DFT results

When a neutral missing Cu atom (v_Cu) in Rh3Cu [#139] (32-atom cell) is calculated with r2SCAN+SOC, the density of states within about 0.4 eV of the Fermi level is 1.175 states/eV per atom.
We ran DFT (PBEsol) on an In-for-Al substitution (In_Al) (site 3 of 3) in Sc2GaAl3N6 [#99] (1 in 12) and found that its substitution energy is 3.33 eV.
We ran DFT (PBEsol) on Y3Ni2AuIn3 [#189] and found that its bulk modulus is 96 GPa.
When the Hf2MnRh(110) surface [#225] (6.7 Å film) is calculated with PBEsol+DMFT, the largest lasting moment of a d shell in the paramagnet is 2.344 μB and the largest instantaneous moment of a d shell is 2.833 μB.
We ran DD-RSH-CAM on fluorite calcium fluoride and found that its computed widest gap near the Fermi level is 13.56 eV and its computed gap between filled and empty levels is 13.56 eV. Measurements on it find a band gap of 12.0 eV (approximate value).
When a neutral missing Cr atom (v_Cr) in YMnCrSi2 [#119] (25-atom cell, from the pure elements) is calculated with DFT (PBEsol), the formation energy is 1.06 eV.
We ran DFT-LDA on Y3AsP2O12 [#21] (remark: doubtful: it includes the strain energy of another functional's geometry) and found that its energy of mixing from YPO4 and YAsO4 in the P6222 structure is 1.544 meV/atom.
We ran MGGAC on Re substituting for Ni in NiO [R-3m] (1 in 14) (remark: doubtful) and found that its largest spin moment on one atom is 1.664 μB.
We ran r2SCAN meta-GGA on Ca2Ti3PbO10 [P-1] and found that its mean electron effective mass is 1.03 electron masses.
We ran r2SCAN meta-GGA on Ti4SiBi2 [#140] and found that its formation energy is -0.51 eV per atom.
We ran HISS on K3ZnF6 [#87] and found that its density of states within about 0.4 eV of the Fermi level is 0.475 states/eV per atom.
When a neutral missing Ir atom (v_Ir) in SrMg2Ir4Si4 [#121] (33-atom cell, from the pure elements) is calculated with r2SCAN meta-GGA (remark: doubtful: it includes the strain energy of another functional's geometry), the formation energy is 2.59 eV.
When Zn2SeTe [#121] is calculated with r2SCAN meta-GGA, the density is 5.487 g/cm³, the mean distance to the nearest neighbour is 2.510 Å, the lattice constant a is 5.896 Å, the lattice constant c is 23.49 Å and the mean distance from Zn to its 4 nearest neighbours is 2.552 Å.
When a Se-for-N substitution (Se_N) in pyrite-type GeN2 (1 in 16) is calculated with DFT (PBEsol), the substitution energy is 5.71 eV.
We ran HSE06 hybrid DFT on the scheelite-type calcium molybdate(101) surface [#88] (9.5 Å film) and found that its electron affinity is 1.86 eV.
When a neutral missing Ga atom (v_Ga) (7-fold site) in CaPdGa11 [#2] (26-atom cell) is calculated with WC, the density of states within about 0.4 eV of the Fermi level is 0.366 states/eV per atom.